First-principles data

1. Mn11Nb4V3 [#164], (10-13)-oriented surface: r2SCAN surface energy per unit area 2.2 J/m^2
2. F8Mn3Pd [#65], (010)-oriented surface: r2SCAN+U surface energy per unit area 0.6 J/m^2
3. BeCd6CoCr16S32 [#160]: r2SCAN mass density 4.11 g/cm^3, energy above the lowest-energy combination of other phases 8 meV per atom, cohesive energy 3.96 eV per atom
4. ScMo2 [P4/nmm]: r2SCAN V/N 18 Å³ per atom